Q: What does r²SCAN on HSE06 geometries give for a vacancy of Hf next to a vacancy of O in HfSiO4 [I41/amd] (charge -3, spin 1/2, about Cs symmetry, nucleus: O with 1 Si at 1.58 Å and 1 Hf at 1.97 Å, 3.5 Å from the atom with the most spin, mean of 2 alike) (remark: in a test radical the isotropic part was over 25% off the all-electron value)?
A: The a_iso(¹⁷O) is -4.17 MHz and the A_dip(¹⁷O) (A∥ = A_iso + 2A_dip) is -1.51 MHz.

Task: estimate the hybrid DFT (HSE06) result for a Hf atom (bonded to 6 O at 1.97 to 2.44 Å; 1.3 Å into the orthorhombic Hf0.5Zr0.5O2 from the interface) in a stack of o-Hf₀.₅Zr₀.₅O₂(100) on a-Al₂O₃ (remark: one small model of the interface; the alloy is an ordered stand-in).
Answer: IAO atomic charge of hafnium in the electronic ground state 1.59 e

Q: What does r²SCAN+rVV10 give for Y-substituted Pbca ZrO₂ (antipolar orthorhombic), Y/(all cations) = 6.25%, compensating O vacancy site fraction = 1.56% (polar-phase (001) in-plane lattice, ε∥ = +3%, this phase in its lowest-energy epitaxial orientation, single quasirandom Zr₃₀Y₂O₆₃ supercell) (remark: not checked against measurements)?
A: The energy above the polar Pca2_1 film is -22.6 meV per formula unit.

Q: What does DFT-PBEsol give for antisite disorder in Ni2Si [Pnma] (long-range order parameter 0.74, where 1 is ordered and 0 random) (remark: a cell changed shape, which a film might not allow)?
A: The closest Si···Si contact is 2.42 angstrom, the shortest Si–Ni distance is 2.22 angstrom and the closest Ni···Ni contact is 2.35 angstrom.

Q: What does HSE06-D3(BJ)//r²SCAN+rVV10 give for the reaction In (second layer) + Si (top layer) → In (top layer) + Si (second layer) (direct exchange between the top two layers; the two bonded atoms swap places directly, with no adatom or vacancy to help) on clean Si(001)-2x1 with its in-plane lattice constant changed by −1.5% (2.29 nm² simulation cell) (remark: not checked against measurements; its electronic state is in doubt; the surface rearranged as it relaxed)?
A: The E_act is 0.95 eV and the reverse barrier height Eb,rev is 1.64 eV.

Q: What does r²SCAN+rVV10 give for AlN with dual cation substitution by Ca (4.17%) and V (2.08%) in the layered-hexagonal (h-BN-type) phase, layers held planar (stress-free, Al₄₅Ca₂VN₄₈ SQS supercell, one configuration)?
A: The effective CN of N is 4.6 and the d_mean(N), bond length is 1.953 angstrom.

Q: What does hybrid DFT (HSE06) give for a nearest-neighbor Vac_Si–Hᵢ pair in sinoite (Si₂N₂O) (charge -2, spin 1/2, about C1 symmetry, nucleus: Si with 1 O at 1.62 Å and 3 N at 1.69 to 1.75 Å, 1.69 Å from the atom with the most spin) (remark: the isotropic part lacks core polarization)?
A: The ²⁹Si isotropic hf coupling (Axx + Ayy + Azz)/3 is 35.4 MHz and the ²⁹Si anisotropic hyperfine parameter b (with A∥ = a + 2b) is -1.95 MHz.

Q: What does ωB97M-V without VV10//ωB97X-D3(BJ) give for gaseous WMe (name: methyltungsten) (remark: not checked against measurements)?
A: The electronic contribution to the mean static polarizability is 11.3 Å³.

Q: What does DD-PBE0 on HSE06 geometries give for Vac_Zn in B4 ZnO (charge 0, spin 1, about Cs symmetry, nucleus: Zn with 4 O at 1.93 to 2.01 Å, 2.01 Å from the atom with the most spin, mean of 2 alike) (remark: the isotropic part lacks core polarization)?
A: The isotropic hyperfine coupling constant of ⁶⁷Zn is -9.10 MHz and the ⁶⁷Zn anisotropic hyperfine constant b (A∥ = a + 2b) is 1.13 MHz.

Q: What does B2GP-PLYP-D3(BJ)//ωB97X-D3(BJ) give for gaseous IrCp(CO)(N2) (name: carbonyl(cyclopentadienyl)(dinitrogen)iridium) (remark: not checked against measurements)?
A: The vertical IP is 7.30 eV, the adiabatic ionisation energy is 7.18 eV, the adiabatic electron affinity (anion is a weakly bound complex of fragments) is 0.23 eV and the vertical photodetachment energy of the anion (loosely associated fragments) is 2.03 eV.

Task: estimate the harmonic transition-state theory on RPBE//rev-vdW-DF2 result for the dissociation step *SiH₂CH₃ → *CH₃ + *SiH₂ on the (0001) facet of Ru (remark: a bond is so stretched that an adsorbate may be little more than its pieces; the barrier may be far too high, as the path may not begin at the reactant's lowest pose).
Answer: log10(k1/s⁻¹), forward step, T = 200 °C -1.3, log10(k1/s⁻¹), forward step, T = 300 °C 1.0 and log10(k1/s⁻¹), forward step, T = 400 °C 2.7

Task: estimate the LAK on r²SCAN geometries result for an O atom (bonded to 2 Ga and 1 Zn at 1.87 to 1.88 Å) in amorphous Ga-Zn-O with Ga:Zn = 5:1 (no defects, quench #2) (remark: such values missed their lab check; a learned potential made the glass).
Answer: ¹⁷O QCC (C_Q) 5.04 MHz